With HISS, we obtain for the (001) surface of Ca2BN2F (Pnma) (14.9 Å film) (remark: doubtful: it includes the strain energy of another functional's geometry) a surface energy of 0.86 J/m2.
Calculations on Ba$_2$Li$_3$N$_4$Ta(0 0 1) surface (C2/c, no. 15) (4.8 Å film) with r2SCAN yield a surface energy of 0.84 J/m2.
Calculations on NbO$_4$V (Pbcn, no. 60) with PBEsol yield a formation energy of -2.57 eV atom⁻¹.
With r²SCAN-L, we obtain for aluminum at the tin position in L12 Pt$_3$Sn (1 in 8) (remark: doubtful: it includes the strain energy of another functional's geometry) a ΔE$_{sub}$ of -1.15 eV.
With r²SCAN+SOC, we obtain for Ir substituting for Rh (14-fold site) in Rh3Ga4 (R-3m) (1 in 12) a ΔE$_{sub}$ of 0.64 eV.
Calculations on Be$_{17}$Ta$_2$ (R$\bar{3}$m, no. 166) with HSE06 yield an average DOS within approximately ±0.4 eV of the Fermi level of 0.145 states/eV per atom.
Calculations on a neutral vacant arsenic site in As$_3$Ti$_4$ (I$\bar{4}$3d, no. 220) (28-atom cell, As-rich) with rSCAN (remark: doubtful: it includes the strain energy of another functional's geometry) yield a defect formation enthalpy ΔH$_f$ of 2.97 eV.
Calculations on antimony at the tellurium position (site 5 of 6) in MgTe$_6$Zn$_5$ (P3m1, no. 156) (1 in 18) with MACE-MPA-0 (machine-learned potential) yield a ΔE$_{sub}$ of 1.37 eV.
With r2SCAN, we obtain for O$_6$SnV$_2$(11$\bar{2}$0) surface (P$\bar{3}$1m, no. 162) (7.3 Å film) a calculated minimum direct energy gap of 0.871 eV.
With HSE06, we obtain for a neutral vacant sulfur site (site 4 of 4) in ordered Cd$_{0.125}$Zn$_{0.875}$S$_{0.75}$Te$_{0.25}$ (Cm, no. 8) (32-atom cell) a calculated largest energy gap near the Fermi level of 2.106 eV and a calculated ε(lowest unoccupied) − ε(highest occupied) of 2.106 eV.
Calculations on a neutral vacant cadmium site (site 3 of 3) in ordered Cd$_{0.6}$Hg$_{0.2}$Zn$_{0.2}$S (P1, no. 1) (30-atom cell) with r2SCAN yield an average displacement of first-nearest-neighbor atoms away from the defect site of -0.115 Å and a maximum displacement of a host atom from its unrelaxed position of 0.191 Å.
Calculations on lead at the yttrium position in N$_7$Sc$_5$Y$_2$ (Immm, no. 71) (1 in 4) with r2SCAN yield a lattice parameter a of 3.259 Å, a b-axis length of 4.632 Å, a c lattice constant of 23.01 Å, an avg. dopant–NN distance (6 neighbors) of 2.427 Å and a relative variation of the volume per atom of 0.435 %.
Calculations on a neutral vacant mercury site (site 2 of 7) in ordered Hg$_{0.875}$Zn$_{0.125}$Se$_{0.375}$Te$_{0.625}$ (Cm, no. 8) (48-atom cell) with r2SCAN yield an average displacement of first-nearest-neighbor atoms away from the defect site of -0.148 Å and a maximum displacement of a host atom from its unrelaxed position of 0.301 Å.
Calculations on a neutral Cu vacancy in CaCu2Sb2O4Se2 (I4/mmm) (44-atom cell, from the pure elements) with r²SCAN+D3(BJ)-ATM (remark: doubtful: it includes the strain energy of another functional's geometry) yield a defect formation enthalpy ΔH$_f$ of 1.25 eV.
Calculations on Ca$_3$In$_4$Mg(1 1 0) surface (P4/mmm, no. 123) (5.3 Å film) with r2SCAN (remark: doubtful: the cells may differ in a second way, such as a distortion that only some of them made, so their differences needn't come from the stated change) yield a surface energy of 0.60 J/m2.
With PBEsol, we obtain for CaIn$_4$MgNi$_2$(0 1 0) surface (Amm2, no. 38) (8.4 Å film) a work function φ of 3.88 eV.
With r2SCAN, we obtain for bismuth at the mercury position in Cu$_2$HgSSiTe$_3$ (Cm, no. 8) (1 in 4) (remark: doubtful) a ΔE$_{sub}$ of 0.94 eV.
With EAM (force field), we obtain for Pd4Au2Cu5 (C2/m) (remark: without LO-TO splitting) a highest-frequency Γ mode without LO–TO splitting of 205 cm-1.
With PET-OMAD-S (machine-learned potential), we obtain for Al$_3$CuPt(11$\bar{2}$0) surface (P3m1, no. 156) (8.4 Å film) a surface energy of 1.29 J/m2.
With PBEsol, we obtain for a neutral vacant gallium site in AgGaPdPt (P4mm, no. 99) (32-atom cell, from the pure elements) (remark: doubtful) a defect formation enthalpy ΔH$_f$ of 1.91 eV.
Calculations on AlGa$_3$N$_6$Sc$_2$(1 0 0) surface (C2/m, no. 12) (4.5 Å film) with HSE06 yield an ionisation energy of 3.53 eV.
With HISS, we obtain for BiO$_4$Y (P2/c, no. 13) (remark: doubtful) a calculated largest energy gap near the Fermi level of 3.647 eV and a calculated ε(lowest unoccupied) − ε(highest occupied) of 3.647 eV.
With r²SCAN+SOC, we obtain for BaCd$_2$Cs$_2$Se$_4$(0 1 0) surface (C2/m, no. 12) (6.7 Å film) (remark: doubtful: it includes the strain energy of another functional's geometry) a surface energy of 0.49 J/m2.
Calculations on ZnW8N9 (Cc) (middle pair) with HSE06 (remark: doubtful: the average over energy may be far from the value at the Fermi level itself, and can even change the other way) yield an average DOS within approximately ±0.4 eV of the Fermi level of 0.324 states/eV per atom.